With r2SCAN+rVV10 with HSE06 band edges, we obtain for P42/mnm RuO2(110) on I-42m Cu2CdGeTe4(001) (remark: this method failed a lab check: a barrier's change between two metals on one substrate) an n-type SBH of 0.14 eV and a p-type SBH of 0.39 eV.

Calculations on Cmcm HfGe2(001) on P-3m1 AgScSe2(10-14) with r2SCAN+rVV10 yield a d_min (film–substrate) of 2.41 angstrom and an interface dipole barrier of -0.18 eV.

With DFT-r2SCAN, we obtain for InP(110) with a Sc overlayer an interface energy of -3.32 J m⁻².

With r2SCAN with hybrid band edges, we obtain for amorphous Ga2Sn2O7 on monolayer WSe2 (remark: a learned potential made the glass; this method failed its lab check) a conduction band offset (Ga2Sn2O7 relative to WSe2) of -1.832 eV and a valence band offset (WSe2 relative to Ga2Sn2O7) of 3.447 eV.